First-principles data

Crystal; Space group; Theory; Remark; Result; measured
SrRuO4; P21/c; r2SCAN meta-GGA; -; "largest atomic moment 0.79 μB; magnetisation 0.00 T; lead of parallel spins over the best other order -11.1 meV per magnetic atom"; -
tetragonal CrO(PO4); P4/n, No. 85; r2SCAN+U; -; "largest atomic moment 0.83 μB; magnetisation 0.14 T; lead of parallel spins over the best other order 1 meV per magnetic atom"; -
tetragonal NiGeWO6; P42nm, No. 102; r2SCAN+U; -; "largest atomic moment 1.69 μB; magnetisation 0.00 T; lead of parallel spins over the best other order -5 meV per magnetic atom"; -
cubic Ir2FeAl; Fm-3m, No. 225; r2SCAN meta-GGA; -; "largest atomic moment 3.42 μB; magnetisation 0.98 T; size of the spin polarisation at Fermi level 72 %; lead of parallel spins over the best other order 91.1 meV per magnetic atom"; -
Ti5Fe2GaC5; P4/mmm; GGA-PBEsol; -; "largest atomic moment 1.74 μB; magnetisation 0.00 T; size of the spin polarisation at Fermi level 0.00 %; lead of parallel spins over the best other order -20 meV per magnetic atom"; -
triclinic MoTcBr7; P-1, No. 2; r2SCAN+rVV10; -; "largest atomic moment 2.09 μB; magnetisation 0.00 T; lead of parallel spins over the best other order -25 meV per magnetic atom"; -
trigonal Mn2HfO6; P-31m, No. 162; r2SCAN+U; -; "largest atomic moment 2.57 μB; magnetisation 0.00 T; lead of parallel spins over the best other order -2 meV per magnetic atom"; -
tetragonal Ti2AsF; P4/mmm, No. 123; r2SCAN+rVV10; -; "largest atomic moment 0.84 μB; magnetisation 0.00 T; size of the spin polarisation at Fermi level 0.00 %; lead of parallel spins over the best other order -58 meV per magnetic atom"; -
Fe4TlSb12; Im-3; r2SCAN meta-GGA; -; "largest atomic moment 1.74 μB; magnetisation 0.00 T; size of the spin polarisation at Fermi level 0.00 %; lead of parallel spins over the best other order -72 meV per magnetic atom"; -
rhombohedral Al3TiO6; R32, No. 155; r2SCAN meta-GGA; -; "largest atomic moment 0.36 μB; magnetisation 0.00 T; lead of parallel spins over the best other order -5 meV per magnetic atom"; -
tetragonal Gd2ScGe2; P4/mbm, No. 127; r2SCAN meta-GGA; the magnetic order is undecided; "largest atomic moment 7.22 μB; magnetisation 0.78 T; size of the spin polarisation at Fermi level 44 %; lead of parallel spins over the best other order -11 meV per magnetic atom"; -
monoclinic Fe4Ru2O11; Cc, No. 9; r2SCAN+U; -; "largest atomic moment 3.85 μB; magnetisation 0.00 T"; -
rhombohedral Lu2Cr6MoN9; R-3, No. 148; HSE06 hybrid DFT; -; "largest atomic moment 2.47 μB; magnetisation 0.00 T"; -
CaY2NiO5; Pnma; r2SCAN+U; -; "largest atomic moment 1.63 μB; magnetisation 0.00 T; lead of parallel spins over the best other order -28.7 meV per magnetic atom"; -
brezinaite (Cr3S4); C2/m; r2SCAN meta-GGA; -; "largest atomic moment 3.20 μB; magnetisation 0.00 T; size of the spin polarisation at Fermi level 0.00 %; lead of parallel spins over the best other order -9 meV per magnetic atom"; ordered moment 2.3 μB (monoclinic, for Cr, neutron diffraction)
Co5Al2Te3; P-3m1; r2SCAN+rVV10; the magnetic order is undecided; "largest atomic moment 2.11 μB; magnetisation 0.23 T; size of the spin polarisation at Fermi level 12 %"; -
HoCdMnScO6; R3; r2SCAN+U; "4f moments left out; the magnetic order is undecided"; "largest atomic moment 2.67 μB; magnetisation 0.29 T; lead of parallel spins over the best other order 0.0 meV per magnetic atom"; -
cubic Cd6TcO8; Fm-3m, No. 225; r2SCAN meta-GGA; -; "largest atomic moment 1.78 μB; magnetisation 0.00 T; lead of parallel spins over the best other order -10 meV per magnetic atom"; -
tetragonal MnCoNi2Be2; P4mm, No. 99; r2SCAN meta-GGA; -; "largest atomic moment 3.58 μB; magnetisation 0.16 T; size of the spin polarisation at Fermi level 51 %; lead of parallel spins over the best other order -97 meV per magnetic atom"; -
trigonal PdCrSe3; P-31m, No. 162; r2SCAN+rVV10; -; "largest atomic moment 2.80 μB; magnetisation 0.00 T; size of the spin polarisation at Fermi level 0.00 %; lead of parallel spins over the best other order -7 meV per magnetic atom"; -
FeB4N4; R-3m; r2SCAN meta-GGA; the magnetic order is undecided; "largest atomic moment 2.88 μB; magnetisation 0.57 T; size of the spin polarisation at Fermi level 68 %; lead of parallel spins over the best other order 0.0 meV per magnetic atom"; -
GeTaS4; Imm2; r2SCAN+rVV10; -; "largest atomic moment 0.30 μB; magnetisation 0.00 T; size of the spin polarisation at Fermi level 1 %; lead of parallel spins over the best other order -31 meV per magnetic atom"; -
hexagonal TiNb3VTe2Se6; P63/mmc, No. 194; GGA-PBEsol; the magnetic order is undecided; "largest atomic moment 0.20 μB; magnetisation 0.01 T; size of the spin polarisation at Fermi level 70 %; lead of parallel spins over the best other order 1 meV per magnetic atom"; -
cubic Cr7Ge; Im-3m, No. 229; r2SCAN meta-GGA; -; "largest atomic moment 2.66 μB; magnetisation 0.24 T; size of the spin polarisation at Fermi level 50 %"; -